Task: estimate the PBE0-1/3 result for Cu2S3 (Fdd2) (on the lattice of Ag2S3).
Answer: calculated smallest direct gap 3.657 eV

Task: estimate the GW (G₀W₀@PBE) result for half-Heusler PtTiGe (-0.8% biaxial strain in the (001) plane).
Answer: calculated energy band gap 1.25 eV

Q: What does AK13 give for In2TeS (Pmn21)?
A: The hole conductivity effective mass (directional harmonic mean) is 0.535 m_e.

Q: What does LDA give for Pt<sub>3</sub>Rb<sub>2</sub>Se<sub>4</sub> (Fmmm, no. 69)?
A: The calculated smallest direct gap is 0.958 eV.

Task: estimate the SevenNet-l3i5+D3(BJ) (machine-learned potential) result for HfAg<sub>3</sub>LiSe<sub>4</sub> (P-43m, no. 215).
Answer: ΔH<sub>f</sub> -0.61 eV atom⁻¹

Task: estimate the HSE06 result for Cu<sub>6</sub>NbTi (P4/mmm, no. 123).
Answer: calculated energy band gap 0.00 eV

Q: What does r²SCAN give for LuZrPSe (R3m)?
A: The volume per atom is 20.6 Å³/atom.

Q: What does PET-OMat-S (machine-learned potential) give for Cu2HgSiSSe3 (Cm)?
A: The Hill shear modulus is 22.81 GPa, the isotropic Young's modulus in the Voigt–Reuss–Hill (VRH) scheme is 60.80 GPa, the polycrystalline Poisson's ratio ν (Hill average) is 0.333, the longitudinal wave velocity of the polycrystalline aggregate is 3.953 km/s, the polycrystalline shear wave velocity is 1.979 km/s and the Debye temperature Θ<sub>D</sub> from the average sound velocity is 234.9 K.